crystal; space group; system; theory; γ_surf [J/m^2]
Au6GeBi2; P-3m1; (0001) surface, 12.3 Å film; PET-OMat-S (machine-learned potential); 0.49